compound, space group, system, method, result
Zr5FeZn4, P4/mmm, "(110) surface, 9.2 Å film", r2SCAN+rVV10, electronic DOS in a window of about ±0.2 eV centered on the Fermi energy 0.570 states/eV per atom; spin polarisation near the Fermi level -8.05 %; largest local magnetic moment (spin contribution) 2.168 μ_B
hexagonal pentaniobium trisilicide, #193, "Mn incorporated on the Nb sublattice (Mn_Nb) (8-fold site), 1 in 20", r2SCAN, electronic DOS in a window of about ±0.4 eV centered on the Fermi energy 0.676 states/eV per atom; spin polarisation near the Fermi level 2.34 %; net μ_spin per cell 2.156 μ_B; largest local magnetic moment (spin contribution) 3.027 μ_B
tetragonal VNbTi, #129, -, TASK, electronic DOS in a window of about ±0.4 eV centered on the Fermi energy 1.252 states/eV per atom
rhombohedral Sn2MgAs2(11-20) surface, #166, 4.0 Å film, SG4, electron affinity χ 4.30 eV